| formula | method | remark | barrier to pass through the sheet from its physisorption well [eV] |
|---|---|---|---|
| one He atom on free-standing graphene with a trivacancy | rev-vdW-DF2 on r2SCAN+rVV10 geometries | r2SCAN+rVV10 missed its lab check on the few such cases measured; assumes that the spin changes freely; partly strain, at r2SCAN+rVV10's lattice constant | 1.50 |